Crystal, Space group, Method, Remark, Magnetization M [μB per atom]
Hf3Se2S, "P4/mmm, no. 123", DFT (r2SCAN), -, 0.17
TiGaBiS5, "C2/m, no. 12", r²SCAN+rVV10, -, 0.00
BaGeIrO6, "P312, no. 149", DFT (r2SCAN), the magnetic order is undecided, 0.00
Cu2NiF8, Pbcn, r²SCAN+U, -, 0.00
platinous sulfide (PtS), "R-3c, no. 167", hybrid DFT (HSE06), -, 0.00
Ta2WO7, C2/m, r²SCAN+rVV10, the magnetic order is undecided, 0.06
MoFeMn2O6, "Pna2_1, no. 33", r²SCAN+U, -, 0.10
W2CuO6, "R32, no. 155", DFT (r2SCAN), -, 0.00
V8Sr8O23, "I4/mmm, no. 139", DFT (r2SCAN), the magnetic order is undecided, 0.10
SrOs2O6, Pmma, DFT (r2SCAN), -, 0.00
NiGa, C2/m, DFT (r2SCAN), -, 0.00
ScAuGeO5, "P2_12_12_1, no. 19", DFT (r2SCAN), -, 0.00
Ni3Ac2O9, "I23, no. 197", DFT (r2SCAN), -, 0.00
Pt3AgO, P2/m, DFT (r2SCAN), the magnetic order is undecided, 0.09
In5ScS4, "Pnnm, no. 58", r²SCAN+rVV10, -, 0.00
InNiC, "P-1, no. 2", DFT (r2SCAN), -, 0.00
BaSiBi, "P1, no. 1", DFT (r2SCAN), -, 0.00
Ni2C, "Pbcn, no. 60", DFT (r2SCAN), -, 0.00
FeMgCaTe3, "P1, no. 1", DFT (r2SCAN), -, 0.00
Al2CoSe4, "P-42c, no. 112", r²SCAN+rVV10, -, 0.00
Cu4(SO4)Se, I-4, r²SCAN+rVV10, -, 0.00
AlCu4Y, "F-43m, no. 216", DFT (r2SCAN), -, 0.00
BeCo2, "I4/mmm, no. 139", DFT (r2SCAN), -, 0.00
LaSbTe3, "P2_1, no. 4", r²SCAN+rVV10, -, 0.00
Co2IrSn, P-3, DFT (r2SCAN), the magnetic order is undecided, 0.99
ZnCu2O2, "Pna2_1, no. 33", DFT (r2SCAN), -, 0.00
MgCa3Se4, "Pm-3m, no. 221", r²SCANh, -, 0.00
Cu2Mg2O3, P222, DFT (r2SCAN), -, 0.00
layered TiLiO2, -, DFT (r2SCAN), the magnetic order is undecided, 0.00
Sn2Al2BeN4, "Pmn2_1, no. 31", r²SCAN+rVV10, -, 0.00
Fe3C4H6S3, "C2/m, no. 12", DFT (r2SCAN), -, 0.00
Al4Mn3WSi4, "C2, no. 5", DFT (r2SCAN), -, 0.08